compound, case, theory, remark, result
"amorphous SiO2 with 4.1 OH per nm², carrying the product of O-H* + Mo(C6H6)2 → O-Mo(C6H6)(C6H6·H)*", "reaction Mo(C6H6)(C6H6·H)* + H2 → MoH(C6H6)* + C6H6·H2, 1.45 nm² cell", optB88-vdW//r2SCAN+rVV10, not checked against measurements; a lower path may exist; one patch of a glass that a learned potential made; the precursor's own reaction is doubtful; the saddle covers only part of the step; the slab has a lower form, activation barrier (from the adsorbed state) 1.01 eV; transition-state energy (relative to the separated reactants) 0.90 eV
(2×1)-reconstructed Si(100) carrying one Cl on every dimer atom, "etch step (*Ge)2SiCl2 + Cl2(g) → (*Ge)SiCl3 + *GeCl (Cl2 breaking the Si-Ge back bond; once the site has reacted with 1 Cl2; Ge in place of two of the site's Si neighbours), 1.18 nm² supercell", ωB97M-V//r2SCAN+rVV10 with a CCSD(T) cluster correction, r2SCAN+rVV10 missed its lab check on barriers; a lower path may exist; includes the strain of a crowded layer, activation barrier (from the adsorbed state) 0.62 eV; transition-state energy (relative to the separated reactants) 0.44 eV; reverse barrier 2.94 eV; overall barrier (largest rise from any state to a later one) 0.62 eV